Computed values

| Formula | Symmetry | Case | Functional | Remark | Total magnetic moment per atom [Bohr magnetons per atom] |
|---|---|---|---|---|---|
| rhombohedral rubidium gadolinium selenide (RbGdSe2) | R-3m, no. 166 | - | DFT (PBEsol) | - | 1.8 |
| MgCr2Se4 | Fd-3m | - | DFT (PBE) | - | 0.9 |
| tetragonal rubidium iron arsenide (RbFe2As2) | I4/mmm, no. 139 | (101) face, 10.7-Å-thick slab | DFT (PBEsol) | - | 0.5 |
| Li2MnFeAs2O8 | Pmc21 | - | HSE06 hybrid DFT | not the ground state | 0.6 |
| rhombohedral ferric oxide(10-11) slab | R-3c, no. 167 | 7.8-Å-thick slab | HSE06 hybrid DFT | - | 0.8 |
| tetragonal intermetallic Al2MnCu(110) slab | P4/mmm, no. 123 | 6.0-Å-thick slab | optB88-vdW | - | 0.7 |
| Fe6Sn2GeSi3 | P-6m2 | - | DFT (PBEsol) | - | 0.5 |
| cubic magnesium nickel oxide (Mg3NiO4) | Pm-3m, no. 221 | - | DFT (PBEsol) | not the ground state | 0.0 |
| tetragonal Fe2AsI | P4mm, no. 99 | - | DFT-LDA | - | 1.2 |
| MnFe6 | C2/m | - | r2SCAN meta-GGA | - | 2.1 |
| beta-NiMn(110) slab | - | 8.3-Å-thick slab | vdW-DF-cx | - | 2.2 |
| trigonal vanadium diselenide | P-3m1, no. 164 | - | r2SCAN meta-GGA | - | 0.3 |